Simulation summary

[PET-OMat-S (machine-learned potential)] CoHfF6 (space group Fm-3m): arithmetic mean of the Voigt and Reuss shear moduli = 31.97 GPa, modulus of elasticity (Hill average) = 84.74 GPa, elastic constant C11 = 180.9 GPa, elastic constant C12 = 30.65 GPa, elastic constant C44 = 16.51 GPa, Poisson's ratio (Hill) = 0.325
[DFT-PBEsol] TiMo2Ni9 (space group R3m, #160), ε_[0001] = +0.5%, uniaxial: average transverse strain = -0.121 %